## a bilayer of GaSe-type Ga2SSe (Se-Ga-Ga-S from the bottom) on GaS in AbbA BaaB stacking, sites lettered from the bottom, anions in capitals, strained to a common lattice
rev-vdW-DF2 with spin-orbit coupling results
remark: not checked against measurements
valence-band maximum (VBM) at Γ vs. vacuum above the slab: -6.167 eV
layer-projected weight of the valence band maximum (VBM) on layer 1 from the bottom: 0.00 %
layer-projected weight of the valence band maximum (VBM) on layer 2 from the bottom: 100 %
energy of the conduction band bottom at the zone centre with the top-side vacuum level set to zero: -4.457 eV
proportion of the conduction-band-edge state localised in layer 1 from the bottom: 84 %
proportion of the conduction-band-edge state localised in layer 2 from the bottom: 16 %

## solid Eu(diglyme)(hfac)3, molecular crystal, sp. gr. P21/c, Z_prim = 4, one ordered configuration of the disordered crystal
r2SCAN-D4//rev-vdW-DF2 results
remark: the same calculation in rev-vdW-DF2 missed its lab check on differences between like compounds
static sublimation energy without vibrational contributions: 147.2 kJ/mol
sublimation enthalpy at 298 K from the static energy with a −2RT correction: 142.2 kJ/mol
dispersion component (D4) of the static energy of sublimation: 88.3 kJ/mol

## Ti(OH)₃-NHTi(OH)₃ + HF reaction in water (Ti–N cleavage, cluster model of an oxidized Ti nitride surface), microsolvated by 3 extra waters, 1 mol/L etchant, metal binds the entering ligand first
r2SCAN-D4/SMD//B3LYP-D4 results
remark: this method missed its lab check; the change with temperature is unreliable; rough, as its top isn't a saddle; the metal has fewer neighbors than in many solids, so may react far more easily than its film; the metal may hold too few waters; ωB97M-V's barriers on metals are below measured ones; forms with a further bridge, which can be much lower, were left out
log10 of the Eyring rate constant per bond (s⁻¹) at 80 °C and 1 M etchant: 9.5

## amorphous In-Ga-Zn-O (In:Ga:Zn = 2:1:2), O atom (bonded to 2 In and 1 Zn; 3.06 Å from the defect) at an O vacancy holding two H (charge +2; as one H on metal and a hydroxyl; the missing O was bonded to 3 In and 1 Zn; nearest metals Zn at 1.9 Å, In at 2.1 Å, In at 2.2 Å, Ga at 3.7 Å and In at 3.8 Å)
LAK on r2SCAN geometries results
remark: such values missed their lab check; a learned potential made the glass
oxygen-17 quadrupolar coupling C_Q: 3.56 MHz

## a-In-Ga-O (cation ratio In:Ga = 1:5), O atom (bonded to 1 In and 2 Ga; 2.72 Å from the defect) at interstitial H (charge -1; as H on metal; nearest metals Ga at 1.5 Å, Ga at 2.2 Å, Ga at 2.6 Å, Ga at 3.2 Å and Ga at 3.3 Å)
r²SCAN results
remark: such values missed their lab check; a learned potential made the glass; usually not the lowest form at this charge
oxygen-17 quadrupolar coupling C_Q: 6.20 MHz
quadrupolar asymmetry: 0.46

## MoN (space group Pnma), dissolved V, rich limits set by the pure elements or spontaneous vacancies, ignoring other compounds
PBEsol on r2SCAN geometries results
remark: not checked against measurements; the perfect host can distort, which makes this less sure; this route is in doubt
activation energy for interstitial diffusion at equilibrium under Mo-rich conditions, referenced to the most stable site: 9.10 eV
activation energy for interstitial diffusion at equilibrium under N-rich conditions, referenced to the most stable site: 10.17 eV

## α-cristobalite SiO₂(101) at a single-silanol coverage of 4.9 groups/nm², etch step (*O)SiF3 + HCl(g) + NH3(g) → *OH + NH3(g) + SiClF3(g) (HCl breaking the last Si-O back bond, with NH3 as the proton's relay; once the site has reacted with 2 HF), 1.63 nm² supercell
HSE06-D3(BJ)//r2SCAN+rVV10 with a ωB97M-V cluster correction results
remark: not checked against measurements; a proton is already shared or passed in the adsorbed state
co-adsorption energy of the two reactant molecules (negative if bound): -1.87 eV

## tantalum cluster (n = 4) on a monolayer MoTe₂ support, most stable structure located, not reacted with the substrate
HSE06+D3(BJ)//r2SCAN+rVV10 results
remark: the same calculation in r2SCAN+rVV10 missed its lab check
E_b/n relative to isolated gas-phase atoms (positive = bound): 5.04 eV
ΔE of fission into supported clusters of size 2 and 2: 5.59 eV

## wurtzite AlN, B_Al-Nᵢ pair, defect charge +1, Cs point symmetry
PBEsol at r2SCAN's lattice results
remark: the ground state's spin is unsure
N–N bond length at the defect: 1.280 Å
⟨d(B–N)⟩ over 4 N neighbors of the defect B: 1.611 Å

## Ni3Si (space group Pm-3m), Co migration by the interstitial mechanism
PBEsol on r2SCAN geometries results
remark: not checked against measurements
migration barrier within the (010) plane: 0.32 eV
3D migration barrier: 1.55 eV
solution energy at the highest saddle point, relative to bulk Co: 4.28 eV

## Pca2₁ HfO₂ with 6.25% Ti on the cation sites, (001) layer under equibiaxial strain of +2%, one Hf₃₀Ti₂O₆₄ special quasi-random cell, domain-wall-free switching through Pbcm with oxygen displaced across the cation layers
HSE06 on r2SCAN+rVV10 geometries results
computed VBM–CBM gap (at the transition state): 4.4 eV

## pseudomorphic Si0.5Ge0.5 on Si(001), Ge atom (bonded to 3 Si at 2.40 to 2.66 Å and 1 Ge at 2.44 Å; 3.5 Å from the defect's centre; 0.9 Å into the Si0.5Ge0.5 from the interface) at a Ge vacancy (charge -2; 3.5 Å into the Si0.5Ge0.5 from the interface) in a stack
r2SCAN ΔSCF on HSE06 geometries results
remark: atoms' shifts narrowly missed their lab check; one small model of the interface
Ge 2p binding energy shift referenced to the average in the interior of defect-free Si₀.₅Ge₀.₅: -0.87 eV

## bare (111)-oriented aluminum surface, ordered monolayer of the carboxylic acid C19H38O2 (R-COOH → RCOO* + ½ H2, R = octadecyl), 3.63 molecules per square nanometre, with 1 in the computational cell
BEEF-vdW on rev-vdW-DF2 geometries results
remark: not checked against measurements; a thicker slab binds a little more weakly
SAM formation energy per molecule vs the unfunctionalized surface and gas-phase precursor (negative if exothermic): -2.90 eV

## gas-phase dissociation CrCp(CO)(NO)⁻ → Cr(CO)(NO)⁻ + Cp
ωB97M-V//ωB97X-D3(BJ) results
remark: not checked against measurements; spin-contaminated; a ground state's spin is unsure
reaction energy for dissociation at 0 K: 3.70 eV

## Pd solute at the Σ11 (332)/[11̄0] symmetrical tilt grain boundary of bcc Mo, solute coverage of one atom per 0.93 nm²
r²SCAN results
remark: only its sign was checked against measurements
Rice-Wang change in cleavage work per impurity atom (negative when embrittling), impurity at its minimum-energy site on either cleaved surface: -0.28 eV
change in work of separation per unit area (solute at its most stable site on either fracture surface): -0.05 J m-2

## amorphous In-Ga-Zn-O (In:Ga:Zn = 3:2:1), O atom (bonded to 2 In and 1 Ga; 3.03 Å from the defect) at an O vacancy (charge 0; the missing O was bonded to 1 Ga and 3 Zn; nearest metals Zn at 1.6 Å, Ga at 1.7 Å, Zn at 2.3 Å, Zn at 2.5 Å and In at 3.2 Å)
r²SCAN results
remark: such values missed their lab check; a learned potential made the glass
oxygen-17 quadrupolar coupling C_Q: 5.30 MHz
quadrupolar asymmetry: 0.55

## hydroxylated α-Al2O3(0001), with 15.3 bridging OH per nm², surface O atom (bonded to H and 2 Al, and to Zr of the adsorbate; donating an H bond to O; 0.1 Å above the adsorbate-free surface's top heavy atom) beside the adsorbed product of the step O-H* + Zr(NEtMe)4 → O-Zr(NEtMe)3* + HNEtMe, coverage 0.73 per nm²
r2SCAN ΔSCF on r2SCAN+rVV10 geometries results
remark: its lab check passed, but had no case like this; the product may have lower forms
binding energy E_b of the oxygen 1s level with respect to the vacuum level of the surface without adsorbates (calibrated to one measured line): 535.90 eV
XPS chemical shift of O 1s from the substrate component: 1.66 eV
O 1s XPS shift due to initial-state effects, measured from the substrate's own peak: 1.31 eV
final-state (screening) contribution to the O 1s binding energy shift from the substrate line: 0.35 eV

## amorphous In-Ga-Zn-O (In:Ga:Zn = 3:1:1), In atom (bonded to 6 O; 3.44 Å from the defect) at an O vacancy holding one H (charge -1; as H on metal; the missing O was bonded to 2 In and 2 Zn; nearest metals Zn at 1.9 Å, In at 2.2 Å, In at 2.3 Å, Zn at 2.3 Å and Zn at 3.0 Å)
r²SCAN results
remark: not checked against measurements; a learned potential made the glass; it may ionize in a larger cell; metals trap two of the electrons, and in HSE06 such forms are almost never as stable as charge +1; without the cell's charged background, about 0.2 eV higher per unit of positive charge; with the core hole its sign may differ
initial-state In 1s core-level binding energy shift relative to the In average in the defect-free film: 0.18 eV
initial-state contribution to the In 1s binding energy shift, referenced to the same atom with no defect present: -0.04 eV

## clean Si(001)-2×1, strained by +1.5% in its plane, neutral Pb atom on Si's site, 2.44 nm² cell
r2SCAN+rVV10 results
remark: includes a rearrangement of the surface
average Pb–host bond length, third atomic layer, beneath a dimer row: 2.83 Å

## a-In-Ga-O (cation ratio In:Ga = 3:1), O atom (bonded to 1 In and 2 Ga; 2.91 Å from the defect) at an O vacancy holding one H (charge -1; as H on metal; the missing O was bonded to 2 In and 2 Ga; nearest metals Ga at 1.8 Å, In at 2.3 Å, In at 2.6 Å, Ga at 3.4 Å and Ga at 3.5 Å)
HSE06 on r2SCAN geometries results
remark: such values missed their lab check; a learned potential made the glass; the structure isn't a minimum in HSE06; it may ionize in a larger cell; metals trap two of the electrons, and in HSE06 such forms are almost never as stable as charge +1; includes a lasting rearrangement of the glass
oxygen-17 quadrupolar coupling C_Q: 4.02 MHz

## Si(110) with a monolayer of hydrogen (one H bound to each top Si), reaction Si-H* + Si2Cl6 → Si-Si(SiCl3)Cl2* + HCl (ligand exchange on a hydrogen-ended surface; SiCl3 = trichlorosilyl), 1.25 nm² surface cell
r2SCAN+rVV10 results
remark: its k-points omit Γ, so the gap may be too wide
post-reaction slab LUMO (vs. vacuum, any volatile product removed): -3.73 eV

## aqueous cleavage of the Zn-O bond of Zn(OH)(H2O)2-OGa(OH)2(H2O) (a cluster model of an oxide of In, Ga, Zn or Sn, such as IGZO or ITO) by H2O2 (keeping its O-O bond), microsolvated by 3 extra waters, 1 mol/L etchant, metal binds the entering ligand first
ωB97M-V/SMD//B3LYP-D4 results
remark: this method missed its lab check; the metal has fewer neighbors than in many solids, so may react far more easily than its film; the metal may hold too few waters; ωB97M-V's barriers on metals are below measured ones; forms with a further bridge, which can be much lower, were left out
overall free-energy barrier ΔG‡ (25 °C, largest climb from the reactants or any earlier minimum): 26.4 kJ/mol
log10 of the Eyring rate constant per bond (s⁻¹) at 25 °C and 1 M etchant: 8.2

## cubic Y₂O₃, Hf_Y-N_O pair, charge -1, spin 1/2, on the Y site with 6 O at a mean 2.28 Å, about C1 symmetry, nucleus: Y with 6 O at 2.24 to 2.36 Å, 3.8 Å from the atom with the most spin
PBEsol on HSE06 geometries results
remark: hardly checked against measurements for such a metal; the orbital term is left out, and may be large; the isotropic part lacks core polarization
isotropic hyperfine constant a of yttrium-89: -29.1 MHz
A_dip(⁸⁹Y) (A∥ = A_iso + 2A_dip): -2.79 MHz

## 4H-SiC (space group P63mc), Cl on C's site next to interstitial C, on the hexagonal site of C, net spin 1 μB at charge 0 and 0 μB at charge -1
DD-r2SCAN + one-dimensional multiphonon theory with HSE06 coupling results
remark: it has rearranged away from the named sites; such values missed their lab check badly, and real capture can be far faster
direct multiphonon electron capture cross-section at 300 K, charge state 0: 2.4e-14 cm²

## a-Ga-Zn-O (cation ratio Ga:Zn = 2:1), Ga atom (bonded to 4 O; 2.46 Å from the defect) at interstitial H (charge -1; as a hydroxyl; nearest metals Ga at 2.5 Å, Zn at 2.5 Å, Zn at 2.5 Å, Zn at 2.6 Å and Ga at 2.7 Å)
r²SCAN results
remark: such values missed their lab check; a learned potential made the glass; metals trap two of the electrons; includes a lasting rearrangement of the glass; the sign means little, as η is near 1
nuclear quadrupole coupling constant C_Q of ⁷¹Ga: -11.9 MHz
quadrupolar asymmetry: 0.93

## amorphous In-Ga-Zn-O (In:Ga:Zn = 1:1:2), O atom (bonded to 2 Ga and 1 Zn at 1.82 to 1.98 Å), undefected host, quenched structure no. 8
r2SCAN with semicore states results
remark: such values missed their lab check; a learned potential made the glass
oxygen-17 quadrupolar coupling C_Q: 5.85 MHz

## fluorinated anatase TiO₂(101) slab with 5.2 terminal F nm⁻² and 5.2 bridging F nm⁻², in which 5.2 O nm⁻² have been exchanged, each for 2 F, reaction O(surface) + F2(g) → 2 F(surface) + 1/2 O2(g), surface unit cell of 1.16 nm²
HSE06//r2SCAN+rVV10 results
remark: not checked against measurements; a rebuilt layer, which a real surface needn't reach
mean energy change of the reaction on going from zero to this coverage: -4.00 eV

## Ti substituting for Hf at the (011) twin boundary in monoclinic HfO2, most stable site, charge 0, one solute atom per 1.13 nm²
r²SCAN results
d_min(Ti-O) at the Ti solute: 1.82 Å
q_Bader of the Ti solute: 2.29 e
volume of the Voronoi polyhedron around the Ti solute: 8.9 Å3

## MoS₂ (space group No. 194), 2H polytype, [0001] uniaxial tension, all other stress components zero
r2SCAN+rVV10 results
energy relative to the unstrained structure at 11.3% tensile strain: 17.2 meV per atom
energy relative to the unstrained structure at 11.9% tensile strain: 18.4 meV per atom
energy relative to the unstrained structure at 12.5% tensile strain: 19.5 meV per atom
energy relative to the unstrained structure at 13.1% tensile strain: 20.8 meV per atom
energy relative to the unstrained structure at 13.8% tensile strain: 22.0 meV per atom
energy relative to the unstrained structure at 15% tensile strain: 24.4 meV per atom

## W on the Si site near the interface of Si₄O₅N₂ on Si(001), 1.4 Å from interface 2 in a-Si₄O₅N₂, coordinated by 1 N and 3 O
HSE results
remark: one site in one model; one charge is only metastable; includes a wider rearrangement of the stack; this method missed its lab check
+2/+1 trap level above the silicon valence band edge: -0.65 eV
thermodynamic transition level (+2/+1), energy below the conduction band minimum of Si: 1.78 eV
thermodynamic charge-state transition energy (+2/+1) measured from the valence band top of amorphous Si₄O₅N₂: 1.60 eV
CTL (+2/+1) depth below the a-Si₄O₅N₂ CBM: 4.40 eV

## hydroxylated (0001) surface of wurtzite ZnO with 5.6 bridging OH groups per nm², O atom (bonded to C, and to Zn of the surface; accepting an H bond from O) of intact adsorbed HCOOH, adsorption density 0.92 nm⁻²
PBEsol ΔSCF on r2SCAN+rVV10 geometries results
remark: the slab has an unscreened polarization field; the slab's own field lowers the top's lines by roughly 0.2 eV against the substrate's; at best metastable, as a reacted form is lower; a bond of the surface opens
binding energy E_b of the oxygen 1s level with respect to the vacuum level of the surface without adsorbates (calibrated to one measured line): 534.53 eV
XPS chemical shift of O 1s from the substrate component: 1.00 eV

## bixbyite In₂O₃, Mg_In-Mg_In pair, charge -1, spin 1/2, on the In site with 6 O at a mean 2.18 Å and the In site with 6 O at a mean 2.19 Å, about C1 symmetry, nucleus: Mg with 6 O at 2.10 to 2.18 Å, part of the defect, 2.1 Å from the atom with the most spin
HSE results
remark: this charge is never the stable one
net spin within the atom's Voronoi cell: -0.007 electrons
N_s↑ − N_s↓ in the atom's PAW sphere: -0.001 electrons
N_p↑ − N_p↓ in the atom's PAW sphere: -0.002 electrons
atomic d spin population ρ_d (PAW sphere): -0.001 electrons